First-principles data

rhombohedral V2Nb3Ta2C7 (space group R3m), N atom occupying a C lattice site (N_{C}) (site 5 of 7), 14.3% N-doped | HLE17 | DOS within ~0.4 eV of EF 0.538 states/eV per atom
tetragonal La2CoZnBi (space group P4/mmm), Mg atom occupying a Zn lattice site (Mg_{Zn}), on 1 of 6 sublattice sites | DFT-r2SCAN | DOS within ~0.4 eV of EF 0.378 states/eV per atom
cubic ScAu (space group Pm-3m), Hf atom occupying a Sc lattice site (Hf_{Sc}), on 1 of 16 sublattice sites | r2SCAN+SOC | DOS within ~0.4 eV of EF 0.728 states/eV per atom
trigonal Sr2RuGa6 (space group P-3), Sn atom occupying a Ga lattice site (Sn_{Ga}), on 1 of 18 sublattice sites | HISS | DOS within ~0.4 eV of EF 0.293 states/eV per atom
trigonal AuAl (space group P-31m) | HSE03 | DOS within ~0.4 eV of EF 0.176 states/eV per atom
trigonal Nb6InS8 (space group P3) | DFT-r2SCAN | DOS within ~0.4 eV of EF 0.288 states/eV per atom
tetragonal Ba2AuSb (space group P4/mmm), Sr atom occupying a Ba lattice site (Sr_{Ba}), 12.5% Sr-doped | AM05 | DOS within ~0.4 eV of EF 0.361 states/eV per atom
rhombohedral Ti8C5 (space group R-3m), S atom occupying a C lattice site (S_{C}) (site 3 of 3), on 1 of 10 sublattice sites | MS1 (remark: doubtful: the average over energy may be far from the value at the Fermi level itself, and can even change the other way) | DOS within ~0.4 eV of EF 0.471 states/eV per atom